## IrZnIn₂ (P6₃/mmc), neutral Va_In center, 32-atom supercell, elemental reference states
BEEF-vdW results
remark: doubtful: it includes the strain energy of another functional's geometry
E_f: -0.8 eV

## CaYRhPd (F4̄3m), neutral Va_Pd center, 32-atom supercell, elemental reference states
DFT-HSE06 results
remark: doubtful: it includes the strain energy of another functional's geometry
E_f: 1.6 eV

## In4P3As (P3m1), neutral In interstitial, 32-atom cell, from the pure elements
DFT-PBEsol results
remark: doubtful
E_f: 2.2 eV

## Mo₆PtGa (Pm3̄), neutral Va_Ga center, 32-atom supercell, elemental reference states
AM05 results
remark: doubtful: it includes the strain energy of another functional's geometry
E_f: 4.1 eV

## K₂B₂S₇ (P1̄), neutral Va_K center, 44-atom supercell, elemental reference states
DFT-r2SCAN results
E_f: 3.9 eV

## PtPd₆Cu (Fm3̄m), neutral Va_Pd center, 32-atom supercell, elemental reference states
PET-OMAD-S (machine-learned potential) results
E_f: 1.5 eV

## V₃Al (Cmmm), neutral Va_V center (next to 4 Al and 10 V), 36-atom supercell, Al-rich conditions
DFT-HSE06 results
remark: doubtful: it includes the strain energy of another functional's geometry
E_f: 2.4 eV

## HfNbSn2S8, neutral S vacancy (site 5 of 8) in a sheet, 36-atom cell, from the pure elements
PET-OMat-S (machine-learned potential) results
E_f: 1.8 eV

## LaFeSi₃ (I4mm), neutral Va_La center, 25-atom supercell, elemental reference states
DFT-PBEsol results
E_f: 4.9 eV

## Cs₂LuAgBr₆ (Fm3̄m), neutral Oᵢ center, 30-atom supercell, elemental reference states
optB88-vdW results
remark: doubtful: it includes the strain energy of another functional's geometry
E_f: 0.0 eV

## CoNi₁₄Cu (Amm2), neutral Cu_Ni center (site 6 of 7), 48-atom supercell, elemental reference states
BEEF-vdW results
remark: doubtful: it includes the strain energy of another functional's geometry
E_f: 0.2 eV

## AgNi₅Te₈ (I4̄m2), neutral Va_Te center (next to 1 Ag and 3 Ni), 28-atom supercell, elemental reference states
DFT (LDA) results
remark: doubtful: it includes the strain energy of another functional's geometry
E_f: 1.7 eV

## ordered PbS₀.₇₅Te₀.₂₅ (Amm2), neutral Va_Te center, 32-atom supercell, elemental reference states
PET-OMat-S (machine-learned potential) results
E_f: 1.9 eV

## Ti₃CoS₆ (R3̄), neutral Va_S center, 30-atom supercell, elemental reference states
r²SCAN+rVV10 results
remark: doubtful: it includes the strain energy of another functional's geometry
E_f: 3.3 eV

## In₃Al₃B₂N₈ (Cmm2), neutral Va_Al center (site 2 of 2), 32-atom supercell, elemental reference states
SevenNet-0 (machine-learned potential) results
E_f: 7.6 eV

## In₄P₂AsSb (Pm), neutral Sb_In center (site 7 of 8), 32-atom supercell, elemental reference states
DFT-PBEsol results
E_f: 1.7 eV